{"compound": "Ag1 Be4 O7 V1", "space_group": "P63mc, no. 186", "method": "r²SCAN", "volumetric mass density [g/cc]": 4.72, "decomposition energy (negative if stable) [meV atom⁻¹]": 88, "E_coh per atom [eV/atom]": 5.74}
{"compound": "In1 S2 Sc1", "space_group": "P63/mmc, no. 194", "method": "r²SCAN", "volumetric mass density [g/cc]": 4.13, "decomposition energy (negative if stable) [meV atom⁻¹]": 42, "E_coh per atom [eV/atom]": 4.59}
{"compound": "Nb2 O4 Sn1", "space_group": "Pmma, no. 51", "method": "r²SCAN", "volumetric mass density [g/cc]": 6.21, "decomposition energy (negative if stable) [meV atom⁻¹]": 219, "E_coh per atom [eV/atom]": 6.10, "N(E_F) [per eV per atom]": 0.17}
{"compound": "stage-1 LiC6", "method": "r²SCAN", "volumetric mass density [g/cc]": 2.22, "decomposition energy (negative if stable) [meV atom⁻¹]": 2, "E_coh per atom [eV/atom]": 6.78, "N(E_F) [per eV per atom]": 0.16}
{"compound": "Cd1 Mo8 Re4 Sb2", "space_group": "I4/mmm, no. 139", "method": "r²SCAN", "volumetric mass density [g/cc]": 11.56, "decomposition energy (negative if stable) [meV atom⁻¹]": 112, "E_coh per atom [eV/atom]": 5.34, "N(E_F) [per eV per atom]": 0.60}
{"compound": "Rb2Zr9Ru12Al5Sb2", "space_group": "P-4m2", "method": "r²SCAN", "volumetric mass density [g/cc]": 7.38, "decomposition energy (negative if stable) [meV atom⁻¹]": 42, "E_coh per atom [eV/atom]": 5.74, "N(E_F) [per eV per atom]": 0.67}
{"compound": "ordered K0.4Na0.6", "space_group": "P42/mnm, no. 136", "method": "r²SCAN", "volumetric mass density [g/cc]": 0.94, "decomposition energy (negative if stable) [meV atom⁻¹]": 43, "E_coh per atom [eV/atom]": 0.95, "N(E_F) [per eV per atom]": 0.54}
{"compound": "HfTi3O8", "space_group": "P21", "method": "r²SCAN", "volumetric mass density [g/cc]": 5.52, "decomposition energy (negative if stable) [meV atom⁻¹]": 32, "E_coh per atom [eV/atom]": 7.01}
{"compound": "Ag5Bi4Se4S5", "space_group": "I4/mmm", "method": "r2SCAN+rVV10", "volumetric mass density [g/cc]": 7.55, "E_coh per atom [eV/atom]": 3.17, "N(E_F) [per eV per atom]": 0.27}
{"compound": "CuAu6In2", "space_group": "P-62m", "method": "GGA-PBEsol", "volumetric mass density [g/cc]": 15.69, "decomposition energy (negative if stable) [meV atom⁻¹]": 61, "N(E_F) [per eV per atom]": 0.25}
{"compound": "Al2 Ga4 Mn1 Ta1", "space_group": "P-4m2, no. 115", "method": "r²SCAN", "volumetric mass density [g/cc]": 7.71, "decomposition energy (negative if stable) [meV atom⁻¹]": 60, "E_coh per atom [eV/atom]": 3.91, "N(E_F) [per eV per atom]": 0.20}
{"compound": "Co1 Li1 O7 P2", "space_group": "P21, no. 4", "method": "r2SCAN+U", "volumetric mass density [g/cc]": 3.13, "decomposition energy (negative if stable) [meV atom⁻¹]": 6}
{"compound": "CsHf6Ta6Ge3C6Cl6", "space_group": "P-62m", "method": "r²SCAN", "volumetric mass density [g/cc]": 8.99, "decomposition energy (negative if stable) [meV atom⁻¹]": 97, "E_coh per atom [eV/atom]": 6.56, "N(E_F) [per eV per atom]": 0.30}
{"compound": "Ga2 Mg2 Se5", "space_group": "P-3m1, no. 164", "method": "r2SCAN+rVV10", "volumetric mass density [g/cc]": 4.64, "decomposition energy (negative if stable) [meV atom⁻¹]": 8, "E_coh per atom [eV/atom]": 3.62}
{"compound": "B4 Ir4 Lu1", "space_group": "I41/acd, no. 142", "method": "r²SCAN", "volumetric mass density [g/cc]": 15.50, "decomposition energy (negative if stable) [meV atom⁻¹]": 65, "E_coh per atom [eV/atom]": 6.91, "N(E_F) [per eV per atom]": 0.36}
{"compound": "Be2 Ir3 Si1", "space_group": "P-3m1, no. 164", "method": "r²SCAN", "volumetric mass density [g/cc]": 15.01, "decomposition energy (negative if stable) [meV atom⁻¹]": -25, "E_coh per atom [eV/atom]": 6.36, "N(E_F) [per eV per atom]": 0.14}
{"compound": "BaSrRh4As4", "space_group": "Cmmm", "method": "r²SCAN", "volumetric mass density [g/cc]": 7.50, "decomposition energy (negative if stable) [meV atom⁻¹]": 7, "E_coh per atom [eV/atom]": 4.61, "N(E_F) [per eV per atom]": 0.65}
{"compound": "MgTa2O6", "space_group": "P321", "method": "r²SCAN", "volumetric mass density [g/cc]": 8.09, "decomposition energy (negative if stable) [meV atom⁻¹]": 20, "E_coh per atom [eV/atom]": 6.97}
{"compound": "B12 Mg1 Si2", "space_group": "Pbam, no. 55", "method": "r²SCAN", "volumetric mass density [g/cc]": 2.47, "decomposition energy (negative if stable) [meV atom⁻¹]": 25, "E_coh per atom [eV/atom]": 5.80}
{"compound": "O9 Pr4 Sr3", "space_group": "C2/m, no. 12", "method": "r²SCAN", "volumetric mass density [g/cc]": 5.90, "decomposition energy (negative if stable) [meV atom⁻¹]": 56}
{"compound": "Hg1 O3 Zr1", "space_group": "Pnma, no. 62", "method": "r²SCAN", "volumetric mass density [g/cc]": 8.63, "decomposition energy (negative if stable) [meV atom⁻¹]": 114, "E_coh per atom [eV/atom]": 5.23}
{"compound": "Cs2WO4 (cesium tungstate)", "space_group": "Pnma, no. 62", "method": "r²SCAN", "volumetric mass density [g/cc]": 5.19, "decomposition energy (negative if stable) [meV atom⁻¹]": -139, "E_coh per atom [eV/atom]": 5.33}
{"compound": "Lu2 O2 Te1", "space_group": "I4/mmm, no. 139", "method": "r²SCAN", "volumetric mass density [g/cc]": 9.36, "decomposition energy (negative if stable) [meV atom⁻¹]": 12, "E_coh per atom [eV/atom]": 6.48}
{"compound": "Rb2PrTe2Br", "space_group": "P-3m1", "method": "r2SCAN+rVV10", "volumetric mass density [g/cc]": 4.52, "decomposition energy (negative if stable) [meV atom⁻¹]": 4}